Calculated properties

one Nb atom on suspended single-layer h-BN with a 21.8° tilt GB made of 5-7 rings, N-N bonded, at the saddle point for penetration through the sheet | r2SCAN+rVV10 (remark: the highest hop lies on one face, not in the crossing) | atom height above the monolayer mid-plane 2.33 Å | Bader charge of Nb 0.32 e | Hirshfeld-partitioned spin magnetization on Nb 4.13 Bohr magnetons | N↑ − N↓ 5 Bohr magnetons | shortest Nb–N distance d_min 2.23 Å | deformation energy of the sheet 0.90 eV
one Sc adatom on free-standing monolayer 1T-PtSe2 with one Pt vacancy, where the adatom comes to rest after approaching the upper face | r2SCAN+rVV10 (remark: this method missed its lab check; the atom pulls one of the sheet's from its place) | atom height above the monolayer mid-plane 0.12 Å
Cd single atom + V_Se(top) in free-standing GaSe monolayer, adsorption site on approach from below | r2SCAN+rVV10 (remark: this method missed its lab check) | atom height above the monolayer mid-plane -5.45 Å
single Sr atom on freestanding 1T-ZrS2 monolayer with one S vacancy in the top S layer, where the adatom comes to rest after approaching the upper face | r2SCAN+rVV10 (remark: this method missed its lab check) | atom height above the monolayer mid-plane 2.81 Å